First-principles data

DFT (r2SCAN) run on Mo-Ni compound Mo5Ni2 (C2/m, no. 12), at 3 GPa finished: density of states N(E) averaged over approximately E_F ± 0.2 eV = 0.772 states/eV per atom